{"compound": "(2,4-dimethylpentadienyl)(ethylcyclopentadienyl)ruthenium adsorbed on bare RuO2(110)", "system": "coverage 0.85 per nm², intact", "method": "r2SCAN+rVV10", "remark": "partly dissociated, with a bond stretched by over 18%; the slab's magnetism is unchecked; the slab's magnetism is probably much exaggerated", "length of the shortest adsorbate-to-surface Ru-O bond [Å]": 2.10, "length of the shortest adsorbate-to-surface C-O bond [Å]": 1.41, "largest adsorption-induced change in Ru-C bond length [Å]": 1.134, "largest change in C-C bond length on adsorption [Å]": 0.078, "largest adsorption-induced change in C-H bond length [Å]": 0.019}